Simulation summary

## W2SSe3 (P3m1)
r2SCAN-L results
remark: doubtful: it includes the strain energy of another functional's geometry
E_f: -0.6 eV atom⁻¹

## AgSn2InTe4 (P2/m, #10)
DFT-PBEsol results
E_f: -0.2 eV atom⁻¹

## Ca2MgAg4Ga3 (P-4m2, #115)
DFT-PBEsol results
E_f: -0.3 eV atom⁻¹

## cadmium hexafluorozirconate (CdZrF6) (Cmme, #67)
SevenNet-0+D3(BJ) (machine-learned potential) results
E_f: -3.1 eV atom⁻¹

## SrMg2O3 (Immm, #71)
RPA@r2SCAN results
E_f: -3.0 eV atom⁻¹

## MnMoSe3Te (Pm, #6)
rev-vdW-DF2 results
E_f: -0.4 eV atom⁻¹

## ordered ScSi0.25Ge0.75 (Cm, #8)
SevenNet-l3i5 (machine-learned potential) results
E_f: -0.8 eV atom⁻¹

## strontium manganese trioxide (SrMnO3) (R-3c, #167)
hybrid DFT (HSE06) results
remark: not the ground state
E_f: -2.2 eV atom⁻¹

## CdHg4SeTe4 (Imm2)
hybrid DFT (HSE06) results
E_f: -0.4 eV atom⁻¹

## InGa6Sb7 (R3, #146)
MACE-MPA-0+D3(BJ) (machine-learned potential) results
E_f: -0.1 eV atom⁻¹

## Ga4Al3As7 (R3, #146)
hybrid DFT (HSE06) results
E_f: -0.5 eV atom⁻¹

## ZnNbVO6 (Cm, #8)
DFT-PBEsol results
E_f: -2.3 eV atom⁻¹